Mg3Zn2CdS3Se3 (space group Cm) by HSE06 -> energy of mixing from MgZnSSe and MgCdSSe in the Cm structure 6.898 meV/atom